{"compound": "portlandite (CaH2O2)", "system": "neutral calcium vacancy defect, 45-atom cell, chemical potentials of the pure elements", "method": "optB88-vdW", "remark": "doubtful: it includes the strain energy of another functional's geometry", "E_form [eV]": 10.54}
{"compound": "NbW2ReSe8", "space_group": "Imm2", "system": "neutral Re-on-W antisite, 24-atom cell, from the pure elements", "method": "rVV10", "E_form [eV]": 1.31}
{"compound": "BaThP2O8", "space_group": "C2/c", "system": "neutral P vacancy, 48-atom cell, from the pure elements", "method": "DFT (r2SCAN)", "remark": "doubtful: the cell isn't fully relaxed", "E_form [eV]": 12.87}
{"compound": "Ca3La2", "space_group": "R-3m", "system": "neutral H interstitial, 35-atom cell, Ca-rich", "method": "DFT-LDA", "remark": "doubtful: it includes the strain energy of another functional's geometry", "E_form [eV]": -0.88}
{"compound": "MgHf12Al3", "space_group": "P4/mmm", "system": "neutral H interstitial, 32-atom cell, from the pure elements", "method": "r²SCAN+SOC", "remark": "doubtful: it includes the strain energy of another functional's geometry", "E_form [eV]": -0.71}
{"compound": "Ge2Si9C", "space_group": "#8", "system": "neutral silicon-on-germanium antisite (site 1 of 2), 48-atom cell, chemical potentials of the pure elements", "method": "DFT (r2SCAN)", "E_form [eV]": -0.15}
{"compound": "Ba2HgPSb", "space_group": "#2", "system": "neutral phosphorus vacancy defect, 30-atom cell, chemical potentials of the pure elements", "method": "DFT-LDA", "remark": "doubtful: it includes the strain energy of another functional's geometry", "E_form [eV]": 1.63}
{"compound": "ordered Hf0.5Ti0.5Al", "space_group": "#123", "system": "neutral titanium-on-hafnium antisite, 32-atom cell, chemical potentials of the pure elements", "method": "hybrid DFT (HSE06)", "remark": "doubtful: it includes the strain energy of another functional's geometry", "E_form [eV]": -0.07}
{"compound": "Pd3Ag", "space_group": "#65", "system": "neutral silver-on-palladium antisite (next to 2 Ag and 10 Pd), 32-atom supercell, Ag-rich conditions", "method": "PET-MAD-S 1.6 (machine-learned potential)", "E_form [eV]": -0.05}
{"compound": "Ba2SrAg6", "space_group": "P-31m", "system": "neutral Ba vacancy, 27-atom cell, from the pure elements", "method": "r²SCAN+SOC", "remark": "doubtful: it includes the strain energy of another functional's geometry", "E_form [eV]": 2.82}
{"compound": "LaRu2SiAs", "space_group": "#107", "system": "neutral ruthenium vacancy defect, 25-atom cell, chemical potentials of the pure elements", "method": "DFT (PBEsol)", "E_form [eV]": 1.77}
{"compound": "MgIrCuAl", "space_group": "F-43m", "system": "neutral Ir-on-Cu antisite, 32-atom cell, from the pure elements", "method": "PET-MAD-S 1.6 (machine-learned potential)", "E_form [eV]": -0.97}